Calculated properties

isolated Ir⁰–Hg⁰ atom pair, lowest state found, impact parameter b = 0, vs. Ecm | scalar-relativistic PBE0 (remark: not checked against measurements; lacks spin-orbit coupling, which matters here) | distance of closest approach (at 1 eV) 2.183 Å | distance of closest approach (at 3 eV) 2.034 Å | distance of closest approach (at 10 eV) 1.812 Å | distance of closest approach (at 30 eV) 1.566 Å | distance of closest approach (at 100 eV) 1.284 Å
isolated In⁰–Os⁰ atom pair, lowest state found, impact parameter b = 0, vs. Ecm | scalar-relativistic CCSD(T) (remark: not checked against measurements; lacks spin-orbit coupling, which matters here) | distance of closest approach (at 10 eV) 1.765 Å | distance of closest approach (at 100 eV) 1.243 Å
isolated Mg⁰–Cl⁰ atom pair, lowest state found, impact parameter b = 0, vs. Ecm | scalar-relativistic MP2 (remark: not checked against measurements) | distance of closest approach (at 1000 eV) 0.3994 Å | distance of closest approach (at 3000 eV) 0.2417 Å
isolated Be⁰–Nb⁰ atom pair, lowest state found, impact parameter b = 0, vs. Ecm | scalar-relativistic r²SCAN (remark: not checked against measurements) | distance of closest approach (at 1 eV) 1.728 Å | distance of closest approach (at 3 eV) 1.564 Å | distance of closest approach (at 10 eV) 1.267 Å | distance of closest approach (at 30 eV) 1.019 Å | distance of closest approach (at 100 eV) 0.766 Å | distance of closest approach (at 300 eV) 0.544 Å
isolated Co⁰–Tc⁰ atom pair, lowest state found, impact parameter b = 0, vs. Ecm | scalar-relativistic r²SCAN (remark: not checked against measurements) | distance of closest approach (at 300 eV) 0.799 Å | distance of closest approach (at 1000 eV) 0.600 Å | distance of closest approach (at 3000 eV) 0.4226 Å
an isolated pair of neutral Se and Os atoms, lowest electronic state found, head-on collision, by centre-of-mass energy | scalar-relativistic Hartree-Fock (remark: not checked against measurements; lacks spin-orbit coupling, which matters here) | distance of closest approach (at 1 eV) 1.885 Å | distance of closest approach (at 3 eV) 1.812 Å | distance of closest approach (at 10 eV) 1.642 Å | distance of closest approach (at 30 eV) 1.423 Å | distance of closest approach (at 100 eV) 1.161 Å
isolated B⁰–Sc⁰ atom pair, lowest state found, impact parameter b = 0, vs. Ecm | scalar-relativistic LDA (remark: not checked against measurements) | distance of closest approach (at 1000 eV) 0.3037 Å | distance of closest approach (at 3000 eV) 0.179 Å
isolated Si⁰–Pt⁰ atom pair, lowest state found, impact parameter b = 0, vs. Ecm | scalar-relativistic r²SCAN (remark: not checked against measurements) | distance of closest approach (at 1000 eV) 0.574 Å | distance of closest approach (at 3000 eV) 0.402 Å
isolated Pt⁰–Bi⁰ atom pair, lowest state found, impact parameter b = 0, vs. Ecm | scalar-relativistic Hartree-Fock (remark: not checked against measurements) | distance of closest approach (at 300 eV) 1.068 Å | distance of closest approach (at 1000 eV) 0.808 Å | distance of closest approach (at 3000 eV) 0.605 Å
isolated C⁰–Pd⁰ atom pair, lowest state found, impact parameter b = 0, vs. Ecm | scalar-relativistic LDA (remark: not checked against measurements) | distance of closest approach (at 1 eV) 1.271 Å | distance of closest approach (at 3 eV) 1.230 Å | distance of closest approach (at 10 eV) 1.131 Å | distance of closest approach (at 30 eV) 0.986 Å | distance of closest approach (at 100 eV) 0.794 Å | distance of closest approach (at 300 eV) 0.612 Å
isolated Cl⁰–Rb⁰ atom pair, lowest state found, impact parameter b = 0, vs. Ecm | scalar-relativistic CCSD(T) (remark: not checked against measurements) | distance of closest approach (at 1 eV) 1.966 Å | distance of closest approach (at 3 eV) 1.878 Å | distance of closest approach (at 10 eV) 1.679 Å | distance of closest approach (at 30 eV) 1.390 Å | distance of closest approach (at 100 eV) 1.066 Å | distance of closest approach (at 300 eV) 0.789 Å
isolated He⁰–Fe⁰ atom pair, lowest state found, impact parameter b = 0, vs. Ecm | scalar-relativistic Hartree-Fock (remark: not checked against measurements) | distance of closest approach (at 1000 eV) 0.2194 Å | distance of closest approach (at 3000 eV) 0.1179 Å